DFT results

r2SCAN, harmonic predicts that Ba2TiO4 (P21/c) has a lowest Γ-point optical phonon frequency (r2SCAN, negative if imaginary) of 48 cm⁻¹, a highest zone-centre mode frequency from r²SCAN, neglecting LO–TO splitting of 772 cm⁻¹, an ω_min at cell-doubling q-points (r2SCAN, negative if imaginary) of 30 cm⁻¹, a largest imaginary phonon frequency (r2SCAN, given as negative, 0 if none) of 0 cm⁻¹, a highest lattice vibrational frequency from the r2SCAN meta-GGA of 823 cm⁻¹ and a r²SCAN mean phonon frequency of 286 cm⁻¹.

r2SCAN, harmonic predicts that Cu2AlBS4 (I-4) has a lowest Γ-point optical phonon frequency (r2SCAN, negative if imaginary) of 91 cm⁻¹, a highest zone-centre mode frequency from r²SCAN, neglecting LO–TO splitting of 604 cm⁻¹, an ω_min at cell-doubling q-points (r2SCAN, negative if imaginary) of 80 cm⁻¹, a largest imaginary phonon frequency (r2SCAN, given as negative, 0 if none) of 0 cm⁻¹, a highest lattice vibrational frequency from the r2SCAN meta-GGA of 634 cm⁻¹ and a r²SCAN mean phonon frequency of 296 cm⁻¹.